Calculated properties

At the DFT-PBE level, SnHf2SiO8 (P2) shows a mass density of 7.850 g/cm3, a mean NN distance of 1.917 Å, a unit-cell parameter a of 4.714 Å, a lattice constant b of 5.577 Å, a c-axis lattice parameter of 5.090 Å and a β (conventional cell) of 92.82 degrees. At the DFT-r2SCAN level, CrSi2V5 (P-4m2) shows a mass density of 6.017 g/cm3, a mean NN distance of 2.385 Å, a unit-cell parameter a of 4.634 Å, a c-axis lattice parameter of 4.664 Å, an average distance from V to its 14 nearest neighbors of 2.699 Å and an average distance from Cr to its 14 nearest neighbors of 2.695 Å. At the DFT-PBEsol level, ordered Ga0.75Al0.25As0.5P0.25Sb0.25 (Pm) shows a mass density of 4.781 g/cm3, a mean NN distance of 2.435 Å, a unit-cell parameter a of 5.706 Å, a lattice constant b of 4.048 Å, a c-axis lattice parameter of 8.102 Å and a β (conventional cell) of 90.07 degrees. At the DFT-PBEsol level, K2PdF6 (Fm-3m) shows a mass density of 3.541 g/cm3, a mean NN distance of 2.144 Å, a unit-cell parameter a of 8.243 Å and an average distance from K to its 12 nearest neighbors of 2.918 Å. At the DFT-PBE level, O4SiZr (Pmc21) shows a mass density of 2.884 g/cm3, a mean NN distance of 1.759 Å, a unit-cell parameter a of 5.990 Å, a lattice constant b of 8.289 Å, a c-axis lattice parameter of 4.251 Å and an average distance from Zr to its 4 nearest neighbors of 2.037 Å. In experiments on O4SiZr (zircon, I41/amd), the density is 4.6 g/cm³ (298 K). According to DFT-r2SCAN, vacancy-ordered double perovskite Cl6Rb2Ti has a mass density of 2.883 g/cm3, a mean NN distance of 2.613 Å, a unit-cell parameter a of 9.980 Å and an average distance from Rb to its 12 nearest neighbors of 3.532 Å. When Cl6Rb2Ti (Fm-3m) is measured, the density is 2.92 g/cm³ (298 K) and a = 9.92 Å (K2PtCl6 type). According to DFT-PBE, ordered Ta0.5Nb0.5P (Pc) has a mass density of 8.748 g/cm3, a mean NN distance of 2.536 Å, a unit-cell parameter a of 4.727 Å, a lattice constant b of 4.729 Å, a c-axis lattice parameter of 6.174 Å and a β (conventional cell) of 112.5 degrees. At the DFT-PBE level, In4AlGa3As4Sb4 (R3m) shows a mass density of 5.156 g/cm3, a mean NN distance of 2.588 Å, a unit-cell parameter a of 8.775 Å, a c-axis lattice parameter of 21.47 Å, an average distance from Ga to its 4 nearest neighbors of 2.639 Å and an average distance from Al to its 4 nearest neighbors of 2.639 Å. According to DFT-PBEsol, AgAu2In2Pd5 (Pm) has a mass density of 12.75 g/cm3, a mean NN distance of 2.740 Å, a unit-cell parameter a of 5.089 Å, a lattice constant b of 2.970 Å, a c-axis lattice parameter of 11.01 Å and a β (conventional cell) of 98.50 degrees. At the DFT-r2SCAN level, ordered Hf0.25Zr0.75N (Pm-3m) shows a mass density of 8.848 g/cm3, a mean NN distance of 2.284 Å, a unit-cell parameter a of 4.569 Å, an average distance from Hf to its 6 nearest neighbors of 2.284 Å and an average distance from Zr to its 6 nearest neighbors of 2.284 Å. At the DFT-r2SCAN level, AlBP2 (P-4m2) shows a mass density of 2.603 g/cm3, a mean NN distance of 2.122 Å, an average distance from B to its 4 nearest neighbors of 2.059 Å and an average distance from Al to its 4 nearest neighbors of 2.314 Å. At the DFT-r2SCAN level, ordered Sn0.5Ge0.5HfO4 (P2) shows a mass density of 8.312 g/cm3, a mean NN distance of 1.951 Å, a unit-cell parameter a of 4.773 Å, a lattice constant b of 5.562 Å, a c-axis lattice parameter of 5.091 Å and a β (conventional cell) of 91.53 degrees.